Calculated properties

crystal  symmetry  system  theory  remark  surface energy [J/m²]
Sn2Ge3SeTe4  Cm  (010) surface, 6.3 Å film  PET-OMAD-S (machine-learned potential)  -  0.5
monoclinic ZrTi2FeNi2  P21/m  (010) surface plane, thickness t = 8.2 Å  GGA-PBE  doubtful: it includes the strain energy of another functional's geometry  2.0
orthorhombic TiGaSb  Fdd2  (100) surface plane, thickness t = 5.3 Å  LDA  -  1.0
L10 NiFe  P4/mmm  (110) surface plane, thickness t = 7.1 Å  vdW-DF2  doubtful: it includes the strain energy of another functional's geometry  2.1
trigonal SnGe2SSe2  P3m1  (11-20) surface plane, thickness t = 7.9 Å  GGA-PBEsol  -  0.3
rock-salt CaSe  Fm-3m  (001) surface, 8.8 Å film  r²SCAN  -  0.4
orthorhombic CaAg  Cmcm  (001) surface plane, thickness t = 7.0 Å  WC  doubtful: it includes the strain energy of another functional's geometry  0.8
monoclinic Mg2HgZnSe4  Cm  (010) surface plane, thickness t = 10.5 Å  GGA-PBEsol  -  0.3